## C₁₀H₇NO₂ (P-1)
r2SCAN+rVV10 results
electron density of states mass: 5.6 m_e
effective density of conduction states at 300 K: 3.3e+20 per cm³
distance to the next conduction band: 0.08 eV
hole mass: 7.3 m_e
hole density of states mass: 6.4 m_e
effective density of valence states at 300 K: 4e+20 per cm³

## LiNiPt₂O₆ (C2/m)
r2SCAN+U results
sizes of spin moments (with spin-orbit coupling, Ni): 1.14 μB

## RbCu2I2Br (P21/m)
r2SCAN+rVV10 results
mean Bader charge (Rb): 0.85 e
mean Bader charge (Cu): 0.39 e
mean Bader charge (I): -0.48 e
mean Bader charge (Br): -0.67 e

## Mg₂NbIr₃ (Cmmm)
r²SCAN results
resistivity times mean free path along worst axis: 107 ×10⁻¹⁶ Ω m²

## Bi₁₂CrO₂₀ (I23)
r2SCAN+U results
site moments (Cr): 1.51 μB

## C15 CaAl₂
r²SCAN results
reflectance (450 nm): 62 %
reflectance (550 nm): 49 %
reflectance (633 nm): 58 %
reflectance (650 nm): 60 %

## CaRhIrGa2 (P4/nmm)
r²SCAN results
resistivity times mean free path along worst axis: 34.8 ×10⁻¹⁶ Ω m²

## Ba₂PdSbO₆ (Fm-3m)
r²SCAN results
formation energy: -2.0 eV per atom

## Zr₂Cu₃Zn₄ (Fmmm)
r²SCAN results
resistivity times mean free path along worst axis: 22.3 ×10⁻¹⁶ Ω m²

## SrAgO₂ (C2/m)
r²SCAN results
distance to the next valence band: 0.61 eV

## C12H12N4NiO4 (Fddd)
r2SCAN+rVV10 results
electron mass (along a): 2.9 m_e
electron mass (along b): 12 m_e

## Eu₂MgVO₆ (C2/m)
r²SCAN results
calculated whole band gap of the insulating spin: 2.35 eV

## NiIrSi2 (Pmm2)
r²SCAN results
states at the Fermi level: 0.29 per eV per atom

## MgIr₃B (P-62m)
r²SCAN results
states at the Fermi level per eV per atom of its element (Ir 5d): 0.78
states at the Fermi level per eV per atom of its element (B 2p): 0.12

## Ca₂Au₃Bi (P6/mmm)
r²SCAN results
nearest neighbours (Au–Au): 2.72 Å
nearest neighbours (Au–Bi): 2.87 Å
nearest neighbours (Ca–Au): 3.25 Å
nearest neighbours (Ca–Bi): 3.31 Å

## ZrTaNb₃ (Cmcm)
r²SCAN results
permittivity at 633 nm (ε1): -5.6
permittivity at 633 nm (ε2): 11

## Bi2Sn2Se5 (P-3m1)
r2SCAN+rVV10 results
distance to the next valence band: 0.37 eV

## Zr₂TiNi₄Sb₄ (Pm)
r²SCAN results
sizes of spin moments (with spin-orbit coupling, Ti): 0.39 μB

## Nb₃BAs (Cmcm)
r²SCAN results
colour CIELAB (L*): 77
colour CIELAB (a*): 0.00
colour CIELAB (b*): 4
colour CIELAB (C*): 4

## SrPtCu₄ (P-6m2)
r²SCAN results
formation energy: -0.3 eV per atom

## Cu2PtBr5 (P1)
r2SCAN+rVV10 results
mean electron effective mass: 0.68 electron masses

## MgSeO₃ (Pnma)
r²SCAN results
mean Bader basin volume (Mg): 4.8 Å³
mean Bader basin volume (Se): 14.6 Å³
mean Bader basin volume (O): 16.1 Å³

## Cs₃RbTl₂Br₆ (C2/m)
HSE06 results
calculated least direct gap: 4.50 eV
calculated band gap with spin-orbit coupling: 4.25 eV
calculated least direct gap with spin-orbit coupling: 4.27 eV

## CoSn₄ (Ccce)
r²SCAN results
plasma frequency: 3.80 eV
rms Fermi velocity: 5.78 ×10⁵ m/s
resistivity times mean free path: 21.2 ×10⁻¹⁶ Ω m²
lowest plasma frequency: 3.57 eV
highest plasma frequency: 3.98 eV
resistivity times mean free path along best axis: 19.7 ×10⁻¹⁶ Ω m²